Simulation summary

## polar orthorhombic (Pca21) ZrO2 with Y on 12.5% of the cation sites and W on 6.25% of the cation sites, stress-free, one quasi-random Zr26Y4W2O64 cell
hybrid DFT (HSE06) results
remark: not checked against measurements
lattice constant a: 5.308 Å
cell length b: 5.088 Å
c-axis lattice parameter: 5.111 Å

## diniobium nitride (space group P3̄1m), Ru dissolved, chemical-potential range limited by precipitation of the pure elements or by vacancies forming spontaneously, without other compounds as competing phases
PBEsol on r²SCAN geometries results
remark: not checked against measurements; a lower, disordered structure isn't counted; this route is in doubt
activation energy for interstitial diffusion at equilibrium under Nb-rich conditions, referenced to the most stable site: 4.37 eV
activation energy for interstitial diffusion at equilibrium under N-rich conditions, referenced to the most stable site: 5.97 eV

## rutile polymorph of TiO₂, (110) film strained 25% of the way to the lattice of SnO2, space group Imma
HSE06 on r²SCAN+rVV10 geometries results
remark: not checked against measurements; its symmetry isn't settled
theoretical band gap Eg: 3.41 eV

## polar Pca2₁ phase of HfO₂ with 12.5 cat.% Lu and 12.5 cat.% Ta, fully relaxed, one Hf₂₄Lu₄Ta₄O₆₄ special quasirandom structure (SQS), single-domain, x_1 along the long axis and x_3 along P, with P referenced to fluorite
r²SCAN+rVV10 results
e33 (clamped-ion): 0.62 C m⁻²
e33 − e33^(0), with e33^(0) the clamped-ion term: -2.05 C m⁻²
clamped-ion elastic modulus C33: 449 GPa

## indium zinc oxide (amorphous, 1 In per 2 Zn), Zn atom (bonded to 4 O at 1.95 to 1.98 Å), quenched structure 2, no defects
LAK on r²SCAN geometries results
remark: such values missed their lab check; a learned potential made the glass
C_Q(⁶⁷Zn): 30.8 MHz

## bilayer of α-In2Se3 (fourfold side up) on α-In2Se3 (fourfold side down) midway between AbBcA BaCcB and AbBcA CbAaC stacking, biaxial strain of +4%, stacking sequence read from the bottom up, capital letters denote anions
r²SCAN+rVV10 results
remark: not checked against measurements
relative stacking energy (AbBcA BaCcB set to zero): 29.53 meV per unit cell
interlayer distance between facing atomic planes: 3.122 Å

## the gas-phase dissociation Mo(EtCp)(CO)2(NO) → Mo(EtCp)(CO)(NO) + CO
PBE0-D3(BJ)//ωB97X-D3(BJ) results
remark: not checked against measurements
bond dissociation energy at 0 K: 2.33 eV

## free-standing (100) slab of tetragonal (P42/nmc) ZrO₂ with 8 cation layers, 1 O removed from each face of the 37 Å² slab cell with 2 Cl added for each one, indexed using cell edges of 3.6, 3.6 and 5.2 Å
r²SCAN+rVV10 results
remark: the same calculation in HSE06 missed its lab check; the k-mesh can miss a band edge
E_vac − E_VBM(bulk) averaged over both surfaces: 8.99 eV

## amorphous InGaZnO₄ with one O atom replaced by Cl, O site, original bond lengths Zn–O 1.97 Å, Ga–O 2.01 Å, In–O 2.11 and 2.54 Å, EF at the CBM, referenced to ½Cl₂ and ½O₂
DD-PBE0 results
remark: a learned potential made the glass; not checked against measurements; one site in one model; includes a lasting rearrangement of the glass
energy of formation for charge state -1: 2.81 eV

## platinum silicide(102) slab (space group Pnma), outer planes as cut: Pt/Si/Pt/Si at depths of 0.0/0.6/0.7/1.0 Å, axes: 5.7 × 3.6 × 6.0 Å
rev-vdW-DF2 results
remark: not checked against measurements
WF: 4.99 eV
experimental value: PtSi (Pnma): work function = 5.4 eV (300 K)

## one Kr atom on free-standing monolayer h-BN with a six-atom hole (one ring) whose 6 rim atoms each carry one H
HSE06-D3(BJ) on r²SCAN+rVV10 geometries results
remark: r2SCAN+rVV10 missed its lab check on the few such cases measured
Ead at the equilibrium physisorption distance (negative means bound): -0.136 eV

## ionizing electron–SnCl₃(NCO) collision producing SnCl₃ + NCO⁺ + 2e in the gas phase
B2GP-PLYP-D3(BJ)//ωB97X-D3(BJ) results
remark: not checked against measurements
thermodynamic threshold energy at 0 K: 15.30 eV